Computed values

crystal; case; functional; remark; result
interstitial H near the pseudomorphic Al0.5Ga0.5N/GaN(0001) interface; 2.7 Å inside GaN from interface 1, where its (0001) Ga face meets Al0.5Ga0.5N, bonds to 1 N in charge state +1 and to 3 Ga in charge state -1; HISS; "one site in one model; its depth differs with its charge; the same calculation in HSE06 missed its lab check"; effective U for charge state 0 -1.88 eV
extra carbon atom in an interstitial position near the Al2O3/SiC(0001) boundary (4H polytype); interface 2, 4H-SiC(000-1) (C face) against a-Al2O3, site 0.5 Å into the Al2O3, nearest neighbours 1 C + 3 Si for charge +2 and 2 Al + 1 C + 1 Si for charge -4; HSE06; "one site in one model; includes a wider rearrangement of the stack; involves a charge that breaks a bond of the interface's own; not converged with the cell's size; its depth differs with its charge; this method missed its lab check"; effective U for charge state 0 1.40 eV
interstitial hydrogen near the Si(001)/SiO2 interface (model 2); 1.1 Å from interface 1 into the Si, q = +1: bonded to 2 Si, q = -1: bonded to 1 Si; r²SCAN; "one site in one model; includes a wider rearrangement of the stack; its depth differs with its charge; the same calculation in HSE06 missed its lab check"; effective U for charge state 0 -0.03 eV
Ga vacancy near the SiO2 interface on both polar faces of Al0.25Ga0.75N; 3.9 Å inside Al0.25Ga0.75N from its N-polar (000-1) interface with SiO2 (interface 2), bonded to 4 N; r²SCAN; "one site in one model; the defect moves or rebonds away from this site; not converged with the cell's size; a broken-symmetry spin state; the same calculation in HSE06 missed its lab check"; effective U for charge state +2 0.44 eV
interstitial O atom in the vicinity of the a-Al2O3/a-InGa3Zn2O8 interface; interface 1, 5.8 Å deep in a-InGa3Zn2O8, charge +2 bonded to 1 O, charge -2 bonded to 1 Ga + 2 In + 1 Zn; HISS; "one site in one model; the defect moves or rebonds away from this site; the same calculation in HSE06 missed its lab check"; effective U for charge state +1 0.25 eV
interstitial O atom in the vicinity of the a-Al2O3/a-In3GaZn2O8 interface; 2.2 Å into amorphous Al2O3 from interface 1, bonded to 1 Al + 1 In + 1 O at charge +2 and to 2 Al + 1 In at charge -2; HSE06; "one site in one model; not converged with the cell's size; this method missed its lab check"; effective U for charge state 0 0.84 eV
N on O's site near the interface of amorphous HfO2 on amorphous SiO2; 0.7 Å into the amorphous HfO2 from interface 1, at a site bonded to 1 Hf + 1 Si; TASK; "one site in one model; the same calculation in HSE06 missed its lab check"; effective U for charge state 0 -0.01 eV
polar-face SiO2/4H-SiC structure with one Si atom near the interface replaced by Sb; within the 4H-SiC layer, 1.3 Å from its C-polar (000-1) face adjoining SiO2 at interface 2, site bonded to 4 C; HISS; "one site in one model; includes a wider rearrangement of the stack; not converged with the cell's size; the same calculation in HSE06 missed its lab check"; effective U for charge state 0 -2.91 eV
interstitial O near the interface of amorphous SiO2 on monolayer MoS2; 0.2 Å into the monolayer MoS2 from interface 1, bonded to 1 S at charge 0, bonded to 1 S at charge -2; HSE06+D3(BJ); "one site in one model; includes a wider rearrangement of the stack; not converged with the cell's size; a charge may be bound only by the small cell; this method missed its lab check"; effective U for charge state -1 0.18 eV
single As vacancy near where HfO2 meets the Ga-terminated (001) face of GaAs; IF 1, upper cation-terminated (001) GaAs face against HfO2, depth 1.8 Å in GaAs, NN: 4 Ga; TASK; "one site in one model; includes a wider rearrangement of the stack; not converged with the cell's size; the same calculation in HSE06 missed its lab check"; effective U for charge state -1 0.91 eV
germanium vacancy (V_Ge) near the interface of SiO2 with (001)-oriented Si0.5Ge0.5 biaxially strained to match silicon; at a depth of 9.1 Å in the Si0.5Ge0.5 from interface 2, with 2 Ge + 2 Si as nearest neighbors; r²SCAN; "one site in one model; the same calculation in HSE06 missed its lab check"; effective U for charge state +1 0.21 eV
Ga vacancy near the GaN(0001)/HfO2 interface; 6.1 Å into the GaN from interface 1 (Ga-face (0001) GaN against HfO2), site bonded to 4 N; r²SCAN; "one site in one model; the defect moves or rebonds away from this site; a broken-symmetry spin state; the same calculation in HSE06 missed its lab check"; "effective U for charge state +2 -0.30 eV; effective U for charge state +1 -0.14 eV"
near-interfacial V_Ge center in a SiO2-on-Ge(001) stack; 2.0 Å into Ge from interface 1, 4-fold Ge-coordinated site; HSE06; "one site in one model; not converged with the cell's size; this method missed its lab check"; "effective U for charge state -1 -0.05 eV; effective U for charge state -2 0.94 eV; effective U for charge state -3 0.12 eV"
O interstitial in amorphous In-Ga-Zn-O (In:Ga:Zn = 3:2:1); site where the defect resides as a peroxide in charge state 0, first O coordinated by In (2.11, 2.34, 2.56 Å), second O by In (2.17, 2.26, 2.31 Å); HSE06; "a learned potential made the glass; not checked against measurements, and a related check on crystals missed; a single hole may be bound too weakly; one site in one model; a lower form exists; includes a lasting rearrangement of the glass"; effective correlation energy U -0.46 eV
interstitial O atom in the vicinity of the a-ZrO2/a-Al2O3 interface; z = 2.6 Å into a-Al2O3 (z = 0 at interface 2), bonding neighbors: q = +2, 2 Al + 1 O, and q = -2, 3 Al; r²SCAN; "one site in one model; the defect moves or rebonds away from this site; its depth differs with its charge; the same calculation in HSE06 missed its lab check"; effective U for charge state 0 0.99 eV
As-vacancy defect near the interface of pseudomorphically strained In0.5Ga0.5As on InP(001); at a depth of 6.6 Å in the In0.5Ga0.5As from interface 1, with 2 Ga + 2 In as nearest neighbors; HSE06; "one site in one model; this method missed its lab check"; "effective U for charge state +2 -0.58 eV; effective U for charge state +1 1.33 eV"
interstitial N atom in the vicinity of the a-Al2O3/a-InGaZnO4 interface; 1.1 Å into the amorphous InGaZnO4 from interface 1, bonded to 1 Ga + 2 O at charge +3, bonded to 1 Al + 1 Ga + 1 O + 1 Zn at charge -1; HSE06; "one site in one model; a lower electronic state wasn't relaxed; this method missed its lab check"; "effective U for charge state +1 0.48 eV; effective U for charge state 0 0.32 eV"
Si vacancy close to the SiO2/strained Si0.75Ge0.25(001) interface (in-plane lattice constant of Si); at a depth of 3.5 Å in the Si0.75Ge0.25 from interface 1, with 1 Ge + 3 Si as nearest neighbors; HSE06; "one site in one model; a nearby site is lower; a lower state of another sort isn't counted; includes a wider rearrangement of the stack; not converged with the cell's size; this method missed its lab check"; "effective U for charge state 0 0.81 eV; effective U for charge state -1 0.32 eV"
interstitial H near the interface of Al2O3 on Si(001); 3.7 Å into the Si from interface 1, the upper (001) face of Si against Al2O3, bonded to 2 Si at charge +1, bonded to 1 Si at charge -1; HSE06; "one site in one model; its depth differs with its charge; this method missed its lab check"; effective U for charge state 0 0.06 eV
Ga vacancy near the GaN(0001)/Al2SiO5 interface; 0.8 Å into GaN from interface 1, Ga-face GaN (0001) / Al2SiO5, mixed 3 N, 1 O coordination; HSE06; "one site in one model; the defect moves or rebonds away from this site; includes a wider rearrangement of the stack; not converged with the cell's size; a broken-symmetry spin state; this method missed its lab check"; effective U for charge state +1 0.18 eV
Ga on As's site near the interface of Al2O3 on cation-terminated In0.5Ga0.5As(001); 2.6 Å into the In0.5Ga0.5As from interface 1, the upper cation-terminated (001) face of In0.5Ga0.5As against Al2O3, at a site bonded to 2 Ga + 2 In; HISS; "one site in one model; includes a wider rearrangement of the stack; not converged with the cell's size; its depth differs with its charge; the same calculation in HSE06 missed its lab check"; "effective U for charge state +1 -1.00 eV; effective U for charge state 0 1.73 eV"
interstitial O atom in the vicinity of the a-HfO2/a-InGaZnO4 interface; 0.8 Å into the amorphous InGaZnO4 from interface 2, bonded to 1 Hf + 1 In + 1 O at charge +1, bonded to 1 Ga + 2 Hf at charge -2; r²SCAN; "one site in one model; includes a wider rearrangement of the stack; the defect moves or rebonds away from this site; not converged with the cell's size; its depth differs with its charge; the same calculation in HSE06 missed its lab check"; effective U for charge state -1 -1.66 eV
N-on-O substitution near the SiO2/polar GaN interfaces; amorphous SiO2 on GaN(000-1) (N face), interface no. 2, 6.0 Å from the interface into the SiO2, site with 2 Si nearest neighbours; HSE06; "one site in one model; this method missed its lab check"; effective U for charge state 0 2.40 eV
vacant Ga site near the interface of pseudomorphic Al0.25Ga0.75N on GaN(0001); in Al0.25Ga0.75N, 4.2 Å from interface 1 (GaN (0001), Ga face, against Al0.25Ga0.75N), 4 N first neighbours; TASK; "one site in one model; the same calculation in HSE06 missed its lab check"; "effective U for charge state -1 0.38 eV; effective U for charge state -2 0.41 eV"